the reaction Rh(C2H4)2(acac)(g) + 23/4 O2(g) → Rh(s) + 2 C2H4(g) + 5 CO2(g) + 7/2 H2O(g) (acac: acetylacetonate) was studied in r²SCAN+rVV10//rev-vdW-DF2 (remark: this method missed its lab check, putting depositions too far uphill), where its electronic energy of reaction equals -22.86 eV, its thermodynamic driving force as ΔG of reaction at 200 °C, each gas at 1 bar equals -25.37 eV, its thermodynamic driving force as ΔG of reaction at 300 °C, each gas at 1 bar equals -25.89 eV and its thermodynamic driving force as ΔG of reaction at 400 °C, each gas at 1 bar equals -26.40 eV. Ru(CH₂CHCHCH₂)(CO)₃(g) + 11 N₂O(g) → Ru(s) + 7 CO₂(g) + 3 H₂(g) + 11 N₂(g) was studied in r²SCAN+rVV10//rev-vdW-DF2 (remark: this method missed its lab check, putting depositions too far uphill), where its electronic energy of reaction equals -27.13 eV, its thermodynamic driving force as ΔG of reaction at 200 °C, each gas at 1 bar equals -33.86 eV, its thermodynamic driving force as ΔG of reaction at 300 °C, each gas at 1 bar equals -35.06 eV and its thermodynamic driving force as ΔG of reaction at 400 °C, each gas at 1 bar equals -36.28 eV. Within r²SCAN+rVV10//rev-vdW-DF2, MoO₂I₂(g) + 2 SiH₄(g) → Mo(s) + 2 SiO(g) + 3 H₂(g) + 2 HI(g) (remark: this method missed its lab check, putting depositions too far uphill) is found to have an electronic energy of reaction of 3.92 eV, a thermodynamic driving force as ΔG of reaction at 200 °C, each gas at 1 bar of 1.27 eV, a thermodynamic driving force as ΔG of reaction at 300 °C, each gas at 1 bar of 0.77 eV and a thermodynamic driving force as ΔG of reaction at 400 °C, each gas at 1 bar of 0.26 eV. Within optB88-vdW//rev-vdW-DF2, the reaction IrF6(g) + 6 AlCl3(g) + 3 H2(g) → Ir(s) + 6 AlCl2F(g) + 6 HCl(g) (remark: this method missed its lab check, putting depositions too far uphill) is found to have an electronic energy of reaction of -7.19 eV, a thermodynamic driving force as ΔG of reaction at 200 °C, each gas at 1 bar of -8.99 eV, a thermodynamic driving force as ΔG of reaction at 300 °C, each gas at 1 bar of -9.37 eV and a thermodynamic driving force as ΔG of reaction at 400 °C, each gas at 1 bar of -9.75 eV.